At the r²SCAN + spin-orbit coupling level, Cu₂HgSnTe₂Se₂ (space group C2) (remark: The undoped crystal's own electrons and holes change the coefficient by 10 μV/K or more up to 10¹⁹ per cm³ at 300 K, up to 10²⁰ at 600 K and up to 10²⁰ at 900 K, and the second set's often at heavier doping and lower temperature too. Those values, of which some even have their sign reversed, hang on the overlap, and on giving electrons and holes the same relaxation time. r2SCAN can close a real gap. HSE06 gives these bands a gap of 0.27 eV) shows a undoped Seebeck coefficient (best conducting, 300 K) of -74 μV/K, a undoped Seebeck coefficient (best conducting, 600 K) of -90 μV/K, a undoped Seebeck coefficient (best conducting, 900 K) of -82 μV/K, a undoped Seebeck coefficient (second, 300 K) of -85 μV/K, a undoped Seebeck coefficient (second, 600 K) of -72 μV/K and a undoped Seebeck coefficient (second, 900 K) of -63 μV/K.
According to r²SCAN + spin-orbit coupling, CuZnGaSe₃ (space group Cm) (remark: The undoped crystal's own electrons and holes change the coefficient by 10 μV/K or more up to 10¹⁸ per cm³ at 600 K and up to 10¹⁹ at 900 K, and the second set's often at heavier doping and lower temperature too. Those values, of which some even have their sign reversed, hang on the gap, and on giving electrons and holes the same relaxation time. r2SCAN usually makes a gap too narrow. HSE06 gives these bands a gap of 1.17 eV) has a undoped Seebeck coefficient (best conducting, 300 K) of -215 μV/K, a undoped Seebeck coefficient (best conducting, 600 K) of -87 μV/K, a undoped Seebeck coefficient (best conducting, 900 K) of -52 μV/K, a undoped Seebeck coefficient (second, 300 K) of -589 μV/K, a undoped Seebeck coefficient (second, 600 K) of -304 μV/K and a undoped Seebeck coefficient (second, 900 K) of -219 μV/K.
At the HSE06 + spin-orbit coupling level, cadmium selenide (CdSe) (space group R3m) shows a undoped Seebeck coefficient (a, 900 K) of -607 μV/K and a undoped Seebeck coefficient (c, 900 K) of -632 μV/K.
According to r²SCAN + spin-orbit coupling, In2SeS (space group P3m1) (remark: The undoped crystal's own electrons and holes change the coefficient by 10 μV/K or more up to 10¹⁸ per cm³ at 900 K, and the second set's often at heavier doping and lower temperature too. Those values hang on the gap, and on giving electrons and holes the same relaxation time. r2SCAN usually makes a gap too narrow. HSE06 gives these bands a gap of 1.04 eV) has a undoped Seebeck coefficient (a, 600 K) of -402 μV/K, a undoped Seebeck coefficient (a, 900 K) of -296 μV/K, a undoped Seebeck coefficient (c, 600 K) of -231 μV/K and a undoped Seebeck coefficient (c, 900 K) of -168 μV/K.
According to HSE06 + spin-orbit coupling, Ag2MgGeSe4 (space group I-4) has a undoped Seebeck coefficient (a, 900 K) of -672 μV/K and a undoped Seebeck coefficient (c, 900 K) of -654 μV/K.
At the r²SCAN + spin-orbit coupling level, BaCuTeF (space group P4/nmm) (remark: The undoped crystal's own electrons and holes change the coefficient by 10 μV/K or more up to 10¹⁸ per cm³ at 900 K, and the second set's often at heavier doping and lower temperature too. Those values hang on the gap, and on giving electrons and holes the same relaxation time. r2SCAN usually makes a gap too narrow. HSE06 gives these bands a gap of 1.72 eV) shows a undoped Seebeck coefficient (a, 600 K) of -336 μV/K, a undoped Seebeck coefficient (a, 900 K) of -265 μV/K, a undoped Seebeck coefficient (c, 600 K) of -1005 μV/K and a undoped Seebeck coefficient (c, 900 K) of -693 μV/K.
At the HSE06 + spin-orbit coupling level, Tc₂P₃ (space group C2/m) shows a undoped Seebeck coefficient (300 K) of 2 μV/K, a undoped Seebeck coefficient (600 K) of 4 μV/K and a undoped Seebeck coefficient (900 K) of 5 μV/K.
At the HSE06 + spin-orbit coupling level, AgCuZrTe₃ (space group C2/m) shows a undoped Seebeck coefficient (best conducting, 300 K) of 204 μV/K, a undoped Seebeck coefficient (best conducting, 600 K) of 43 μV/K, a undoped Seebeck coefficient (best conducting, 900 K) of 7 μV/K, a undoped Seebeck coefficient (second, 300 K) of 327 μV/K, a undoped Seebeck coefficient (second, 600 K) of 114 μV/K and a undoped Seebeck coefficient (second, 900 K) of 102 μV/K.